tetragonal NiHgPb$_4$ (I422) by PBEsol (remark: without LO-TO splitting) → highest-frequency Γ mode without LO–TO splitting 179 cm⁻¹
rutile (titanium(IV) oxide), under +5.4% shear between [110] and [001] by PET-OMAD-S+D3(BJ) (machine-learned potential) (remark: without LO-TO splitting) → highest-frequency Γ mode without LO–TO splitting 802 cm⁻¹ [lab value: unstrained TiO2 (rutile, P42/mnm): highest zone-centre phonon 826 cm⁻¹ (Raman-active B2g mode)]
cubic Na$_3$Hg (Fm$\bar{3}$m), external pressure of 4.5 GPa by PET-OMat-S (machine-learned potential) (remark: without LO-TO splitting) → highest-frequency Γ mode without LO–TO splitting 180 cm⁻¹
orthorhombic CuZnTlSb$_2$ (Pmmm) by PET-MAD-S 1.6 (machine-learned potential) (remark: without LO-TO splitting) → highest-frequency Γ mode without LO–TO splitting 244 cm⁻¹